DFT results

At the PET-MAD-S 1.6 (machine-learned potential) level, trigonal C$_6$GeSi$_5$ (P3m1, trigonal) shows a volume of 10.9 Å³/atom.